Ag₂HgZn₂ in R-3m
functional: r²SCAN+rVV10
current spin polarization P (majority minus minority): 0.00 %
r.m.s. velocity on the Fermi surface: 11.36 10⁵ m/s
minimum plasma frequency over all directions: 6.90 eV
ρ_0λ: 11.7 10⁻¹⁶ Ω m²
ρ × λ (best axis): 11.6 10⁻¹⁶ Ω m²
resistivity times electron mean free path along the axis where the product is largest: 11.8 10⁻¹⁶ Ω m²

Cd₂PCl in I-42d
functional: HSE06
calculated band-gap energy: 1.94 eV

ScTiN₂ in Fd-3m, spin-orbit: if heavy
functional: r²SCAN
r2SCAN electron-phonon resistivity at 300 K in the lowest-resistivity direction, including any SOC correction: 18.44 μΩ-cm
maximum-to-minimum directional resistivity ratio from r2SCAN with any spin-orbit coupling correction: 1.00
phonon-limited resistivity at 77 K from the Ziman formula (r2SCAN, including any spin-orbit correction): 0.89 μΩ-cm
r2SCAN phonon-limited temperature coefficient of resistivity α at 300 K with any correction for spin-orbit coupling: 0.490 % per K
r2SCAN Drude scattering time τ of electrons at 300 K, including any SOC correction: 10.7 fs
ħω_p (r2SCAN, incl. any SOC correction): 4.99 eV

Se2S in C2/m
functional: r²SCAN+rVV10
theoretical density: 4.41 g/cc
energy above the convex hull of competing phases: 227 meV per atom
crystal binding energy relative to isolated atoms: 2.60 eV/atom

Cs₂CdSnSe₄ in C2/c, temperature: 300
functional: Boltzmann equation in r²SCAN+rVV10
direction-averaged lattice contribution to the thermal conductivity at 300 K from Boltzmann transport theory at the r2SCAN level: 0.28 W m-1 K-1
worst-direction phonon thermal conductivity k_ph at 300 K (Boltzmann transport, r2SCAN): 0.23 W m-1 K-1
ratio of largest to smallest principal lattice thermal conductivity at 300 K from the phonon Boltzmann equation at the r²SCAN level: 1.34
mean phonon Γ/ω (r2SCAN+vdW, 300 K): 6.8 %
off-diagonal share of the phonon thermal conductivity at 300 K (r2SCAN including dispersion interactions): 47 %

TlBi₃Te₂I₆ in R-3m, (01-12) face
functional: r²SCAN+rVV10
γ_surf: 0.24 J/m2

PoTe₂ in P-3m1
functional: HSE06, intrinsic part, bands filled at 300 K
intrinsic spin Hall conductivity calculated with HSE06: 190 ħ/e S/cm
HSE06 intrinsic SHC for a spin current polarized along its flow direction: 121 ħ/e S/cm

Sc₃ZnN in Pm-3m
functional: PBEsol
formation energy: -1.04 eV/atom

Sr2Ru2O7 in Cmc21
functional: r²SCAN
bulk modulus B_0: 116 GPa

NaCa3Gd4Ti3Ta4NbO28 in P2/m, gap: own, wavelength: 193, period: 100, width: 30, height: 150
functional: r²SCAN, with independent particles
film n at 193 nm: 2.05
extinction coefficient k of the film at 193 nm: 0.91

Ca₃La₃Bi₂Te₄ in P-3m1, (01-13) face
functional: r²SCAN+rVV10
vacuum work function: 2.90 eV

MgAs₂ in Pna2₁
functional: r²SCAN+rVV10
cell volume per atom: 26.6 Å³/atom

NaSbTe₂ in Fd-3m
functional: a fit to the RPA's screening (on r²SCAN's bands)
inverse screening radius: 1.12 Å⁻¹

GaCr₁₂N₆ in R-3
functional: PBEsol
bulk modulus B_0: 258 GPa

ottemannite Sn₂S₃ in Pnma
functional: HSE06+D3
calculated smallest valence-to-conduction band separation at the same k-point: 1.11 eV
calculated E_g (with SOC): 1.05 eV
theoretical density: 4.97 g/cc
energy above the convex hull of competing phases: 2 meV per atom
experimental value: band gap 1.09 eV, density 4.806 g/cm³ (ottemannite, calculated from X-ray cell)

KBaCu₂Sb₂ in P2₁/c, (11-1) face
functional: r²SCAN+rVV10
γ_surf: 0.69 J/m2

Bi₂GeS₄ in R-3m
functional: HSE06+D3
magnetization M: 0.00 μB per atom

HgZnGeTe₄ in Pc, temperature: 300
functional: Boltzmann equation in PET-MAD, on a structure that the potential relaxed and DFT didn't
mean lattice thermal conductivity κ_L at 300 K (BTE, machine learning potential): 1.37 W m-1 K-1
largest principal value of the lattice thermal conductivity tensor at 300 K (machine learning interatomic potential, phonon BTE): 1.47 W m-1 K-1
lowest principal lattice thermal conductivity (LTC) at 300 K from a phonon BTE calculation with a machine learning potential (MLP): 1.27 W m-1 K-1
ratio of maximum to minimum directional lattice thermal conductivity at 300 K from the Boltzmann transport equation with a machine learning interatomic potential: 1.16
directionally averaged lattice thermal conductivity κ_L of the isotopically pure crystal at 300 K from the phonon BTE with an ML potential: 1.38 W m-1 K-1
MLIP-BTE average phonon linewidth normalized by frequency at 300 K: 1.90 %

SrLu2H4O2 in P-3m1
functional: r²SCAN
magnetization M: 0.00 μB per atom

langbeinite-type Cs₂Mg₂W₃O₁₂
functional: r²SCAN+U
formation energy: -2.49 eV/atom

FeAlBP₃O₁₂ in P-3
functional: r²SCAN+U
remark: the magnetic order is undecided
maximum local moment m_max: 4.00 μB
spontaneous magnetization: 0.00 T
lowest energy among non-FM spin configurations, referenced to FM: 0.0 meV per magnetic atom

InAlTe₂ in R3m, (11-20) face
functional: r²SCAN
γ_surf: 0.51 J/m2

MgCo₂O₄ in P2/m
functional: r²SCAN, Reuss's bound at 300 K
Reuss bulk modulus K_R at 300 K (r2SCAN): 163.8 GPa

YNiZnSi₂ in I-4m2, (114) face, treated as non-magnetic
functional: r²SCAN
γ_surf: 1.57 J/m2